First-principles data

| compound | space group | method | bulk modulus K [GPa] |
|---|---|---|---|
| BaBiAuSe3 | P21/m | r2SCAN+rVV10 | 42 |
| Pd2GeO6 | Pnnm, #58 | DFT-r2SCAN | 182 |
| Pd6CuZn2 | Fmmm, #69 | DFT-r2SCAN | 170 |
| La2BC | C2/m, #12 | r2SCAN+rVV10 | 39 |
| Ti2V3C4 | C2/m, #12 | DFT-r2SCAN | 235 |
| Ti3NiAl3Si2 | P-62m | DFT-r2SCAN | 142 |
| cubic perovskite CsAuCl3 | - | r2SCAN+rVV10 | 46 |
| HfGeS3 | Pnma, #62 | r2SCAN+rVV10 | 28 |
| CaHf2Pd3 | P4/mmm, #123 | DFT-r2SCAN | 102 |
| ScAuIn | P-62m, #189 | DFT-r2SCAN | 104 |
| Ta5Ge3 | I4/mcm | DFT-r2SCAN | 210 |
| Nb2RuPt | P4/mmm, #123 | DFT-r2SCAN | 248 |